First-principles data

Calculations on CdS [P6_3mc] (wurtzite, (10-10)[-12-10] shear, all other stress components relaxed) with r2SCAN meta-GGA yield a Cd-S bond length (most elongated bond of this type) under a shear strain of 0% of 2.543 Å, a Cd-S bond length (most elongated bond of this type) under a shear strain of 1.4% of 2.543 Å, a Cd-S bond length (most elongated bond of this type) under a shear strain of 3.5% of 2.544 Å, a Cd-S bond length (most elongated bond of this type) under a shear strain of 7% of 2.547 Å, a Cd-S bond length (most elongated bond of this type) under a shear strain of 10.5% of 2.552 Å and a Cd-S bond length (most elongated bond of this type) under a shear strain of 14% of 2.559 Å.